Computed values

With r2SCAN+D3(BJ), we obtain for SrAgO2 (C2/m) (-1.2% uniaxial strain along [001]) a calculated direct band gap of 0.948 eV.
Calculations on rhombohedral ordered Cd₀.₂Hg₀.₄Zn₀.₄Te (R3m, rhombohedral) with DD-r2SCANH+SOC yield a calculated direct band gap of 0.652 eV.